DFT results

bare TiN(100), reaction [C3H7O]* + MoO2Cl2 → Cl* + [C3H7O]MoO2Cl at a full inhibitor layer of isopropanol (bound by iPrOH → C3H7O* + ½ H2; 5.0 per nm²), 1.78 nm² cell, gas at 10 Pa by transition-state theory on rev-vdW-DF2//r2SCAN+rVV10 (remark: not checked against measurements; from a constrained structure, not a true saddle; in the adsorbed product the ligand only bridges to the surface; its electronic state is in doubt; the adsorbed precursor is ionized, so this holds only at about one per cell; the products lie above the transition state; the top may be a constrained point on the way into the layer; with estimated vibrations) → log10(r$_{net}$ / s⁻¹) per site at 250 °C, competing reactions neglected -8.2, log10(r$_{net}$ / s⁻¹) per site at 400 °C, competing reactions neglected -6.8, log10(r$_{net}$ / s⁻¹) per site at 550 °C, competing reactions neglected -5.9
amorphous SiO$_2$ film surface with an areal OH density of 4.1/nm², reaction O-[C3H9Si]* + LaCp3 → O-La(C5H5)2* + [C3H9Si]C5H5 (LaCp3 = tris(cyclopentadienyl)lanthanum) at a full inhibitor layer of (dimethylamino)trimethylsilane (bound by SiMe3(NMe2) + H* → SiC3H9* + C2H7N; 2.8 per nm²), 1.45 nm² surface unit cell, gas-phase pressure of 10 Pa by transition-state theory on optB88-vdW//r2SCAN+rVV10 (remark: not checked against measurements; a higher saddle may lie on the way; from a constrained structure, not a true saddle; one patch of a glass that a learned potential made; the slab has a lower form; the true top may be higher; with estimated vibrations) → log10(r$_{net}$ / s⁻¹) per site at 150 °C, competing reactions neglected -18.6, log10(r$_{net}$ / s⁻¹) per site at 250 °C, competing reactions neglected -15.4, log10(r$_{net}$ / s⁻¹) per site at 350 °C, competing reactions neglected -13.2
amorphous HfO2 with 6.7 OH per nm², reaction [C5H13O2Si]* + MoCl5 → Cl* + [C5H13O2Si]MoCl4* at a full inhibitor layer of trimethoxy(propyl)silane (bound by Si(nPr)(OMe)3 + H* → SiC5H13O2* + CH4O; 2.5 per nm²), 1.19 nm² cell, gas at 10 Pa by transition-state theory on optB88-vdW//r2SCAN+rVV10 (remark: not checked against measurements; an unconfirmed saddle; its electronic state is in doubt; one patch of a glass that a learned potential made; the product can fall back, so it assumes a further step that takes 1 s; with estimated vibrations) → log10(r$_{net}$ / s⁻¹) per site at 250 °C, competing reactions neglected -18.5, log10(r$_{net}$ / s⁻¹) per site at 400 °C, competing reactions neglected -17.4, log10(r$_{net}$ / s⁻¹) per site at 550 °C, competing reactions neglected -16.7
native oxide of Co metal (wurtzite CoO(0001) model, 5.7 bridging OH groups per nm²), reaction C4H9O3P* + H* + H2O → BuPO3H2 + OH* at a full inhibitor layer of butylphosphonic acid (bound by BuPO3H2 → PC4H10O3* + H*; 2.8 per nm²), 1.40 nm² surface unit cell, gas-phase pressure of 10 Pa by transition-state theory on optB88-vdW//r2SCAN+rVV10 (remark: r2SCAN+rVV10 missed its lab check on layers' densities and losses; a higher saddle may lie on the way; an unconfirmed saddle; includes a rearrangement of the surface; other bonds change too; the loss may only thin the layer; this method nearly closes the oxide's gap; with estimated vibrations) → log10(r$_{net}$ / s⁻¹) per site at 150 °C, competing reactions neglected -11.5, log10(r$_{net}$ / s⁻¹) per site at 250 °C, competing reactions neglected -7.6, log10(r$_{net}$ / s⁻¹) per site at 350 °C, competing reactions neglected -4.9, log10(r$_{net}$ / s⁻¹) per site at 450 °C, competing reactions neglected -3.1
W (110), bare, reaction C9H13O3Si* + H2 → SiPh(OMe)3 + H* at a full inhibitor layer of trimethoxy(phenyl)silane (bound by SiPh(OMe)3 → SiC9H13O3* + ½ H2; 1.3 per nm²), 1.48 nm² surface unit cell, gas-phase pressure of 10 Pa by transition-state theory on optB88-vdW//r2SCAN+rVV10 (remark: r2SCAN+rVV10 missed its lab check on layers' densities and losses; some of the layer's molecules broke further as it was packed; the loss may only thin the layer) → log10(r$_{net}$ / s⁻¹) per site at 150 °C, competing reactions neglected -17.5, log10(r$_{net}$ / s⁻¹) per site at 250 °C, competing reactions neglected -10.1, log10(r$_{net}$ / s⁻¹) per site at 350 °C, competing reactions neglected -6.5, log10(r$_{net}$ / s⁻¹) per site at 450 °C, competing reactions neglected -4.0
clean C54-TiSi$_2$(001), reaction Hf(NMe2)4 → C8H23HfN4* + H* (by C-H scission; Hf(NMe2)4 = tetrakis(dimethylamido)hafnium) at a full inhibitor layer of aniline (bound by aniline → C6H6N* + H*; 4.5 per nm²), 1.57 nm² surface unit cell, gas-phase pressure of 10 Pa by transition-state theory on optB88-vdW//r2SCAN+rVV10 (remark: not checked against measurements; a higher saddle may lie on the way; assumes that the H is carried off; the inhibitors move aside, over an unknown barrier; the slab has a lower form; with estimated vibrations) → log10(r$_{net}$ / s⁻¹) per site at 150 °C, competing reactions neglected -30.6, log10(r$_{net}$ / s⁻¹) per site at 250 °C, competing reactions neglected -26.1, log10(r$_{net}$ / s⁻¹) per site at 350 °C, competing reactions neglected -23.1
β-Si3N4(0001) with 6.0 OH and 6.0 NH per nm², carrying the product of O-H* + Ru(EtCp)(dmpd) → O-Ru(EtCp)* + Hdmpd, reaction Ru(EtCp)* + H2 → RuH* + EtCpH, 1.50 nm² cell, gas at 10 Pa by transition-state theory on r2SCAN+rVV10 (remark: not checked against measurements; a lower path may exist; a structure isn't fully relaxed; includes a rearrangement of the surface; the product can fall back, so it assumes a further step that takes 1 s; the reference surface relaxed to a lower form; the slab has a lower form; with estimated vibrations) → log10(r$_{net}$ / s⁻¹) per site at 150 °C, competing reactions neglected -13.8, log10(r$_{net}$ / s⁻¹) per site at 250 °C, competing reactions neglected -13.4, log10(r$_{net}$ / s⁻¹) per site at 350 °C, competing reactions neglected -13.1, log10(r$_{net}$ / s⁻¹) per site at 450 °C, competing reactions neglected -12.9
hydroxylated h-La$_2$O$_3$(0001) with 10.0 OH nm⁻², reaction Ru(tmm)(CO)3 → Ru(tmm)(CO)2* + CO (Ru(tmm)(CO)3 = tricarbonyl(trimethylenemethane)ruthenium), 1.20 nm² surface unit cell, gas-phase pressure of 10 Pa by transition-state theory on r2SCAN+rVV10 (remark: this method missed its lab check on sticking probabilities; a lower path may exist; includes a rearrangement of the surface; other bonds change too; the slab has a lower form; the surface has many forms, and lower ones may exist; with estimated vibrations) → log10(r$_{net}$ / s⁻¹) per site at 150 °C, competing reactions neglected -11.5, log10(r$_{net}$ / s⁻¹) per site at 250 °C, competing reactions neglected -9.6, log10(r$_{net}$ / s⁻¹) per site at 350 °C, competing reactions neglected -8.3, log10(r$_{net}$ / s⁻¹) per site at 450 °C, competing reactions neglected -7.3
bare Cu(111), reaction Ru(tmm)(CO)3 → Ru(tmm)(CO)2* + CO* (Ru(tmm)(CO)3 = tricarbonyl(trimethylenemethane)ruthenium) at a full inhibitor layer of butylamine (bound by BuNH2 → C4H10N* + ½ H2; 6.1 per nm²), 1.48 nm² cell, gas at 10 Pa by transition-state theory on r2SCAN+rVV10 (remark: not checked against measurements; a surface atom is drawn up, over an unknown barrier; from a constrained structure, not a true saddle; the final products' energy is unknown; with estimated vibrations) → log10(r$_{net}$ / s⁻¹) per site at 150 °C, competing reactions neglected -55.7, log10(r$_{net}$ / s⁻¹) per site at 250 °C, competing reactions neglected -45.3, log10(r$_{net}$ / s⁻¹) per site at 350 °C, competing reactions neglected -38.2
amorphous Al$_2$O$_3$ film surface with an areal OH density of 7.2/nm², reaction C8H11O2Si* + H2 → C8H12O2Si + H* at a full inhibitor layer of trimethoxy(phenyl)silane (bound by SiPh(OMe)3 + H* → SiC8H11O2* + CH4O; 1.8 per nm²), 1.11 nm² surface unit cell, gas-phase pressure of 10 Pa by transition-state theory on ωB97M-V//r2SCAN+rVV10 (remark: r2SCAN+rVV10 missed its lab check on layers' densities and losses; a higher saddle may lie on the way; one patch of a glass that a learned potential made; the slab has a lower form) → log10(r$_{net}$ / s⁻¹) per site at 150 °C, competing reactions neglected -23.1, log10(r$_{net}$ / s⁻¹) per site at 250 °C, competing reactions neglected -18.3, log10(r$_{net}$ / s⁻¹) per site at 350 °C, competing reactions neglected -15.0, log10(r$_{net}$ / s⁻¹) per site at 450 °C, competing reactions neglected -12.7
hydroxylated wurtzite ZnO(0001) (5.6 bridging OH/nm²), reaction C6H6N* + H* → aniline at a full inhibitor layer of aniline (bound by aniline + OH* → C6H6N* + H2O; 4.9 per nm²), lateral cell area: 1.44 nm² by transition-state theory on rev-vdW-DF2//r2SCAN+rVV10 (remark: r2SCAN+rVV10 missed its lab check on layers' densities and losses; the initial surface has a lower form; the loss may only thin the layer; the polar slab has an unscreened field) → log10(r$_{net}$ / s⁻¹) per site at 150 °C, competing reactions neglected -5.4, log10(r$_{net}$ / s⁻¹) per site at 250 °C, competing reactions neglected -1.9, log10(r$_{net}$ / s⁻¹) per site at 350 °C, competing reactions neglected 0.5, log10(r$_{net}$ / s⁻¹) per site at 450 °C, competing reactions neglected 2.2
amorphous MoO3 with 4.1 OH per nm² (a model of molybdenum's native oxide), reaction O-H* + Ru(EtCp)2 → O-Ru(EtCp)* + EtCpH (Ru(EtCp)2 = bis(ethylcyclopentadienyl)ruthenium) at a full inhibitor layer of aniline (bound by aniline + OH* → C6H6N* + H2O; 2.7 per nm²), 1.46 nm² cell, gas at 10 Pa by transition-state theory on HSE06-D3(BJ)//r2SCAN+rVV10 (remark: not checked against measurements; a higher saddle may lie on the way; a surface atom is drawn up, over an unknown barrier; no saddle was found; one patch of a glass that a learned potential made; the products lie above the transition state; with estimated vibrations) → log10(r$_{net}$ / s⁻¹) per site at 150 °C, competing reactions neglected -21.5, log10(r$_{net}$ / s⁻¹) per site at 250 °C, competing reactions neglected -16.5, log10(r$_{net}$ / s⁻¹) per site at 350 °C, competing reactions neglected -13.2
hydroxylated monoclinic ZrO2(-111), with 4.5 bridging OH per nm², carrying the product of O-H* + Ru(dmpd)2 → O-Ru(dmpd)* + Hdmpd, reaction Ru(dmpd)* + H2 → RuH* + Hdmpd, 1.33 nm² surface unit cell, gas-phase pressure of 10 Pa by transition-state theory on HSE06-D3(BJ)//r2SCAN+rVV10 (remark: not checked against measurements; a structure isn't fully relaxed; includes a rearrangement of the surface; the precursor's own reaction is doubtful; the product can fall back, so it assumes a further step that takes 1 s; with estimated vibrations) → log10(r$_{net}$ / s⁻¹) per site at 150 °C, competing reactions neglected -11.7, log10(r$_{net}$ / s⁻¹) per site at 250 °C, competing reactions neglected -11.6, log10(r$_{net}$ / s⁻¹) per site at 350 °C, competing reactions neglected -11.5, log10(r$_{net}$ / s⁻¹) per site at 450 °C, competing reactions neglected -11.4
amorphous InGaZnO$_4$ film surface with an areal OH density of 6.9/nm², reaction [C6H6N]* + Ru(tmm)(CO)3 → [C6H6N]Ru(tmm)(CO)2* + CO (Ru(tmm)(CO)3 = tricarbonyl(trimethylenemethane)ruthenium) at a full inhibitor layer of aniline (bound by aniline + OH* → C6H6N* + H2O; 4.3 per nm²), less one molecule per cell,, 1.16 nm² surface unit cell, gas-phase pressure of 10 Pa by transition-state theory on optB88-vdW//r2SCAN+rVV10 (remark: not checked against measurements; a higher saddle may lie on the way; a spectator ligand has slipped on or left its metal; one patch of a glass that a learned potential made; the slab has a lower form; with estimated vibrations) → log10(r$_{net}$ / s⁻¹) per site at 150 °C, competing reactions neglected -28.9, log10(r$_{net}$ / s⁻¹) per site at 250 °C, competing reactions neglected -23.5, log10(r$_{net}$ / s⁻¹) per site at 350 °C, competing reactions neglected -19.8
a-TiO$_2$ surface (4.1 OH·nm⁻²) after conversion of Mo(C$_6$H$_6$)$_2$ to Mo(C$_6$H$_6$)* with C$_6$H$_6$ evolution, reaction Mo(C6H6)* + H2 → Mo(H2)* + C6H6 (with the co-reactant's H-H bond parted), 1.46 nm² surface unit cell, gas-phase pressure of 10 Pa by transition-state theory on optB88-vdW//r2SCAN+rVV10 (remark: not checked against measurements; a lower path may exist; a spin crossing wasn't calculated; one patch of a glass that a learned potential made; the adsorbed product is no minimum; the precursor's own reaction is doubtful) → log10(r$_{net}$ / s⁻¹) per site at 150 °C, competing reactions neglected -7.3, log10(r$_{net}$ / s⁻¹) per site at 250 °C, competing reactions neglected -4.4, log10(r$_{net}$ / s⁻¹) per site at 350 °C, competing reactions neglected -2.6, log10(r$_{net}$ / s⁻¹) per site at 450 °C, competing reactions neglected -1.5
4H-SiC(0001) with 1 ML of H (one atop each surface Si), reaction Si-H* + HfCp(NMe2)3 → Si-NMe2* + HfH(C5H5)(NMe2)2 (HfCp(NMe2)3 = (cyclopentadienyl)tris(dimethylamido)hafnium), 0.98 nm² surface unit cell, gas-phase pressure of 10 Pa by transition-state theory on optB88-vdW//r2SCAN+rVV10 (remark: r2SCAN+rVV10 missed its lab check on sticking probabilities; on the hexagonally stacked one of this polytype's two terraces; with estimated vibrations) → log10(r$_{net}$ / s⁻¹) per site at 150 °C, competing reactions neglected -30.7, log10(r$_{net}$ / s⁻¹) per site at 250 °C, competing reactions neglected -25.7, log10(r$_{net}$ / s⁻¹) per site at 350 °C, competing reactions neglected -22.2, log10(r$_{net}$ / s⁻¹) per site at 450 °C, competing reactions neglected -19.7
amorphous WO3 with 4.1 OH per nm² (a model of tungsten's native oxide), carrying the product of O-H* + Ru(EtCp)(dmpd) → O-Ru(EtCp)* + Hdmpd, reaction Ru(EtCp)* + H2 → RuH* + EtCpH, 1.46 nm² surface unit cell, gas-phase pressure of 10 Pa by transition-state theory on HSE06-D3(BJ)//r2SCAN+rVV10 (remark: not checked against measurements; a lower path may exist; a structure isn't fully relaxed; one patch of a glass that a learned potential made; the precursor's own reaction is doubtful; the product can fall back, so it assumes a further step that takes 1 s; with estimated vibrations) → log10(r$_{net}$ / s⁻¹) per site at 150 °C, competing reactions neglected -13.2, log10(r$_{net}$ / s⁻¹) per site at 250 °C, competing reactions neglected -12.8, log10(r$_{net}$ / s⁻¹) per site at 350 °C, competing reactions neglected -12.6, log10(r$_{net}$ / s⁻¹) per site at 450 °C, competing reactions neglected -12.5
hydroxylated rutile SnO2(110), with 4.7 terminal OH and 4.7 bridging OH per nm², reaction O-H* + Ru(tmm)(CO)3 → O-Ru(CO)3(tmm·H)* (Ru(tmm)(CO)3 = tricarbonyl(trimethylenemethane)ruthenium), 1.29 nm² cell, gas at 10 Pa by transition-state theory on r2SCAN+rVV10 (remark: this method missed its lab check on sticking probabilities; a lower path may exist; other bonds change too; sensitive to the slab's thickness; the product can fall back, so it assumes a further step that takes 1 s) → log10(r$_{net}$ / s⁻¹) per site at 150 °C, competing reactions neglected -10.9, log10(r$_{net}$ / s⁻¹) per site at 250 °C, competing reactions neglected -11.4, log10(r$_{net}$ / s⁻¹) per site at 350 °C, competing reactions neglected -11.8, log10(r$_{net}$ / s⁻¹) per site at 450 °C, competing reactions neglected -12.1
bare Rh(111), reaction MoOCl4 → MoOCl3* + Cl*, 0.99 nm² cell, gas at 10 Pa by transition-state theory on optB88-vdW//r2SCAN+rVV10 (remark: r2SCAN+rVV10 missed its lab check on sticking probabilities; a lower, reacted state exists; an upper limit; its electronic state is in doubt; no saddle was found; r2SCAN+rVV10's magnetism here may be an artefact) → log10(r$_{net}$ / s⁻¹) per site at 150 °C, competing reactions neglected 4.2, log10(r$_{net}$ / s⁻¹) per site at 250 °C, competing reactions neglected 4.2, log10(r$_{net}$ / s⁻¹) per site at 350 °C, competing reactions neglected 4.1, log10(r$_{net}$ / s⁻¹) per site at 450 °C, competing reactions neglected 4.1
bare WC(0001), ending in W, reaction MoCl5 → MoCl4* + Cl* at a full inhibitor layer of (dimethylamino)trimethylsilane (bound by SiMe3(NMe2) → SiC4H12N* + CH3*; 1.1 per nm²), 0.88 nm² cell, gas at 10 Pa by transition-state theory on optB88-vdW//r2SCAN+rVV10 (remark: not checked against measurements; an upper limit; other bonds change too; with estimated vibrations) → log10(r$_{net}$ / s⁻¹) per site at 250 °C, competing reactions neglected 4.1, log10(r$_{net}$ / s⁻¹) per site at 400 °C, competing reactions neglected 4.1, log10(r$_{net}$ / s⁻¹) per site at 550 °C, competing reactions neglected 4.0
disordered RuO2 layer on Ru(0001), with 3.8 OH per nm² (a model of ruthenium's native oxide), reaction Ru(chd)(CO)3 → RuC9H8O3* (in which its C bonds to the surface's O; Ru(chd)(CO)3 = tricarbonyl(1,3-cyclohexadiene)ruthenium), 1.57 nm² cell, gas at 10 Pa by transition-state theory on optB88-vdW//r2SCAN+rVV10 (remark: r2SCAN+rVV10 missed its lab check on sticking probabilities; a lower, reacted state exists; its electronic state is in doubt; one patch of a glass that a learned potential made; the product can fall back, so it assumes a further step that takes 1 s) → log10(r$_{net}$ / s⁻¹) per site at 150 °C, competing reactions neglected 0.3, log10(r$_{net}$ / s⁻¹) per site at 250 °C, competing reactions neglected -2.8, log10(r$_{net}$ / s⁻¹) per site at 350 °C, competing reactions neglected -4.9, log10(r$_{net}$ / s⁻¹) per site at 450 °C, competing reactions neglected -6.4
bare Ru(0001), reaction RuO4 → RuO3* + O* at a full inhibitor layer of octylphosphonic acid (bound by OctPO3H2 → PC8H18O3* + ½ H2; 5.7 per nm²), less one molecule per cell,, 1.57 nm² cell, gas at 10 Pa by transition-state theory on optB88-vdW//r2SCAN+rVV10 (remark: not checked against measurements; a structure isn't fully relaxed; from a constrained structure, not a true saddle; other bonds change too; the adsorbed precursor is ionized, so this holds only at about one per cell; the reference layer relaxed to a lower form; the top may be a constrained point on the way into the layer; with estimated vibrations) → log10(r$_{net}$ / s⁻¹) per site at 150 °C, competing reactions neglected 4.3, log10(r$_{net}$ / s⁻¹) per site at 250 °C, competing reactions neglected 4.3, log10(r$_{net}$ / s⁻¹) per site at 350 °C, competing reactions neglected 4.2
pristine (110) surface of NiAl, reaction [C4H9S]* + HfCl4 → Cl* + [C4H9S]HfCl3 at a full inhibitor layer of butanethiol (bound by BuSH → C4H9S* + ½ H2; 6.5 per nm²), 0.92 nm² surface unit cell, gas-phase pressure of 10 Pa by transition-state theory on optB88-vdW//r2SCAN+rVV10 (remark: not checked against measurements; a higher saddle may lie on the way; an inhibitor lifts off the surface, over an unknown barrier; an unconfirmed saddle; the separated products may be too high; with estimated vibrations) → log10(r$_{net}$ / s⁻¹) per site at 150 °C, competing reactions neglected -10.9, log10(r$_{net}$ / s⁻¹) per site at 250 °C, competing reactions neglected -8.9, log10(r$_{net}$ / s⁻¹) per site at 350 °C, competing reactions neglected -7.4
amorphous Ta$_2$O$_5$ film surface with an areal OH density of 4.7/nm², reaction SiMe3(NMe2) → SiMe3* + NMe2* (SiMe3(NMe2) = (dimethylamino)trimethylsilane), 1.27 nm² surface unit cell, gas-phase pressure of 10 Pa by transition-state theory on r2SCAN+rVV10 (remark: this method missed its lab check on sticking probabilities; one patch of a glass that a learned potential made; the product can fall back, so it assumes a further step that takes 1 s; the slab has a lower form; with estimated vibrations) → log10(r$_{net}$ / s⁻¹) per site at 150 °C, competing reactions neglected 0.0
Si(100)-(2×1), with one H on each dimer atom, reaction Ru(acac)2(CO)2 → RuC12H14O6* (in which the surface's Si-Si bond parts; Ru(acac)2(CO)2 = bis(acetylacetonato)dicarbonylruthenium), 2.36 nm² cell, gas at 10 Pa by transition-state theory on r2SCAN+rVV10 (remark: this method missed its lab check on sticking probabilities; with estimated vibrations) → log10(r$_{net}$ / s⁻¹) per site at 150 °C, competing reactions neglected -23.0, log10(r$_{net}$ / s⁻¹) per site at 250 °C, competing reactions neglected -19.0, log10(r$_{net}$ / s⁻¹) per site at 350 °C, competing reactions neglected -16.3, log10(r$_{net}$ / s⁻¹) per site at 450 °C, competing reactions neglected -14.4